Computed values

| Formula | Symmetry | System | Theory | Result |
|---|---|---|---|---|
| CuSnF6 | P-1, #2 | - | CHGNet 0.3.0 (machine-learned potential) | lowest zone-centre optic mode frequency (negative when imaginary) 78.76 cm⁻¹ |
| PbHOBr | P6_3mc, #186 | - | HSEsol+SOC | lowest zone-centre optic mode frequency (negative when imaginary) 28.86 cm⁻¹ |
| Lu4Te3SeS3 | C2, #5 | - | r²SCAN | lowest zone-centre optic mode frequency (negative when imaginary) 17.14 cm⁻¹; ⟨ε_∞⟩ 7.984; directionally averaged long-wavelength refractive index 2.825 |
| Cu2CdSiS2Se2 | Fmm2, #42 | under an applied pressure of 0.5 GPa | r²SCAN | lowest zone-centre optic mode frequency (negative when imaginary) 50.34 cm⁻¹ |